crystal  symmetry  case  functional  total spin moment per cell [μ_B]  maximum local spin moment [μ_B]
ordered Hf₀.₂₅Zr₀.₅Ti₀.₂₅O₂  I4̄  V_Zr (q = 0) (4-fold site), 24-atom cell  DFT (r2SCAN)  4  0.605